iridium monosilicide (IrSi) [Pnma], interstitial Mo (Mo(i)) diffusion, axes b < a < c by r2SCAN => Q_Bader(Mo), lowest-energy state 0.36 e, magnetic moment of Mo in the lowest-energy state 0 Bohr magnetons, ground-state relaxation volume 23.1 Å³, minimum Mo-Si distance in the ground state 2.32 Å, minimum Mo-Ir distance in the ground state 2.48 Å